Calculated properties

FeN$_{3}$O$_{3}$Br (#186) was studied in EV93 (remark: doubtful), where its harmonic mean of the directional hole effective masses equals 5.112 mₑ.

Within HISS, C$_{4}$H$_{5}$N$_{3}$O$_{5}$ (#2) (external pressure of 1 GPa) (remark: doubtful) is found to have a harmonic mean of the directional hole effective masses of 2.843 mₑ.

Within DFT-PBEsol, GaAlP2 (R3m) is found to have a harmonic mean of the directional hole effective masses of 0.266 mₑ.

Within DFT-r2SCAN, MgGeO$_{3}$ (#11) (uniaxial [010] strain of -1.5%) is found to have a harmonic mean of the directional hole effective masses of 3.142 mₑ.

ThZrTiO6 (Cm) (+1.6% uniaxial strain along [100], other dimensions held) was studied in DFT-HSE06 (remark: doubtful), where its harmonic mean of the directional hole effective masses equals 1.492 mₑ.

ZrTeBrI (#160) was studied in DFT (LDA), where its harmonic mean of the directional hole effective masses equals 1.027 mₑ.

Mg2SnS4 (P-3m1) was studied in TASK, where its harmonic mean of the directional hole effective masses equals 0.849 mₑ.

Within GLLB-SC, HfCaN$_{2}$ (#59) is found to have a harmonic mean of the directional hole effective masses of 0.815 mₑ.